MS-PBEl gives Fe3Zn (R-3m) (no spin) (remark: doubtful: it includes the strain energy of another functional's geometry) an energy difference E − E(FM start) of 376.6 meV per Fe atom. PBEsol+U predicts that hedenbergite (CaFeSi$_2$O$_6$) (non-spin-polarized) (remark: doubtful: it includes the strain energy of another functional's geometry) has an energy difference E − E(FM start) of 1385 meV per Fe atom. rMS-RPBEl gives PtPd$_3$Fe$_4$ (I4/mmm, no. 139) (magnetic moments reversed on every other (110) plane) (remark: doubtful: it includes the strain energy of another functional's geometry) an energy difference E − E(FM start) of 59.54 meV per Fe atom. r2SCAN+SOC predicts that ZrTa$_2$Fe$_3$ (P4/mmm, no. 123) (magnetic moments reversed on every other (100) plane) (remark: doubtful: it includes the strain energy of another functional's geometry) has an energy difference E − E(FM start) of -5.13 meV per Fe atom. HSE06 predicts that FeZn$_6$ (Fm$\bar{3}$m, no. 225) (non-spin-polarized) (remark: doubtful: it includes the strain energy of another functional's geometry) has an energy difference E − E(FM start) of 1173 meV per Fe atom. rSCAN predicts that Fe$_6$Si (R$\bar{3}$m, no. 166) (non-spin-polarized) (remark: doubtful: it includes the strain energy of another functional's geometry) has an energy difference E − E(FM start) of 885.1 meV per Fe atom. LDA predicts that FePd$_3$Pt$_5$ (Imm2, no. 44) (non-spin-polarized) (remark: doubtful: it includes the strain energy of another functional's geometry) has an energy difference E − E(FM start) of 1180 meV per Fe atom. LDA predicts that Fe$_2$AgGa$_3$ (P4/mmm, no. 123) (non-spin-polarized) (remark: doubtful: it includes the strain energy of another functional's geometry) has an energy difference E − E(FM start) of 2.42 meV per Fe atom. MS0 predicts that Fe$_2$Pt$_3$Al (Cmmm, no. 65) (non-spin-polarized) (remark: doubtful: it includes the strain energy of another functional's geometry) has an energy difference E − E(FM start) of 992.2 meV per Fe atom. vdW-DF-cx predicts that Nb3WFe2 (P4/mmm) (spins alternating (110) planes) (remark: doubtful: it includes the strain energy of another functional's geometry) has an energy difference E − E(FM start) of 30.94 meV per Fe atom. LDA predicts that FeAu (R$\bar{3}$m, no. 166) (non-spin-polarized) (remark: doubtful: it includes the strain energy of another functional's geometry) has an energy difference E − E(FM start) of 548.8 meV per Fe atom. r2SCAN+SOC gives Y$_2$FeC (Immm, no. 71) (magnetic moments reversed on every other (001) plane) (remark: doubtful: it includes the strain energy of another functional's geometry) an energy difference E − E(FM start) of 59.21 meV per Fe atom. vdW-DF-cx gives LiFeI$_4$ (P2/m, no. 10) (magnetic moments reversed on every other (100) plane) (remark: doubtful: it includes the strain energy of another functional's geometry) an energy difference E − E(FM start) of -20.39 meV per Fe atom. BEEF-vdW gives Fe$_3$Pt$_2$Pd (Imma, no. 74) (non-spin-polarized) (remark: doubtful: it includes the strain energy of another functional's geometry) an energy difference E − E(FM start) of 884.2 meV per Fe atom. r²SCAN gives FePt$_5$ (Cmmm, no. 65) (magnetic moments reversed on every other (001) plane) (remark: doubtful: it includes the strain energy of another functional's geometry) an energy difference E − E(FM start) of 45.26 meV per Fe atom. HSE06 gives Fe$_2$Pt$_5$Zn (I4/mmm, no. 139) (magnetic moments reversed on every other (110) plane) (remark: doubtful: it includes the strain energy of another functional's geometry) an energy difference E − E(FM start) of 83.72 meV per Fe atom.